First-principles data

Compound & Space group & System & experimental value & Theory & Remark & Formation enthalpy [eV/atom] \\
\hline
orthorhombic lead(II) oxide & - & sheet, 1 layer & - & r2SCAN+rVV10 & - & -1.20 \\
Hf2S & P63/mmc & - & - & PBE & doubtful: it includes the strain energy of another functional's geometry & -1.02 \\
ordered Li2TiSi0.5Ge0.5O5 & P-4m2 & - & - & LDA & doubtful: it includes the strain energy of another functional's geometry & -2.84 \\
NbMoCr2N2 & P4mm & - & - & PET-OMat-S (machine-learned potential) & - & -0.48 \\
ordered Sc0.5Al0.25Ga0.25N & Cm & - & - & r2SCAN & doubtful: it includes the strain energy of another functional's geometry & -1.41 \\
NiCo2SiGe & P-6m2 & - & - & PBEsol & doubtful: it includes the strain energy of another functional's geometry & -0.32 \\
TiIrSi2 & Pmn21 & - & - & r2SCAN & doubtful: it includes the strain energy of another functional's geometry & -0.61 \\
MgAu2TiGe2 & R3m & - & - & PET-OMAD-S (machine-learned potential) & - & -0.35 \\
SrH4O3 & Pmc21 & sheet, 1 layer & - & PBE+D3(BJ) & - & -1.56 \\
GeBi2Se2Te2 & R3m & - & - & r2SCAN+rVV10 & doubtful: it includes the strain energy of another functional's geometry & -0.28 \\
titanium dioxide & Pnma & - & TiO2 (phase not stated): formation enthalpy = -939.7 kJ/mol (298.15 K) & PBEsol & - & -3.10 \\
ScGe2NbO8 & I-4m2 & - & - & PBEsol & - & -2.41 \\